{"formula": "a bilayer of WSiGeN4 (N-Ge-N-W-N-Si-N from the bottom) on MoSi2N4 sliding from AbBcBbA BaAcAaB to AbBcBbA CbBaBbC stacking", "case": "sites lettered from the bottom, anions in capitals, strained to a common lattice", "xc": "DFT (LDA)", "remark": "not checked against measurements; the LDA lacks long-range dispersion", "interlayer binding energy (in AbBcBbA BaAcAaB stacking) [meV/Å²]": 12.28}
{"formula": "6-layer stack of BN in Ab Bc Ab Ca Bc Ca stacking", "case": "atomic planes listed from the bottom, A/B/C for anions and a/b/c for cations", "xc": "r2SCAN+rVV10", "remark": "not checked against measurements", "binding energy per pair of adjacent layers [meV/Å^2]": 21.71}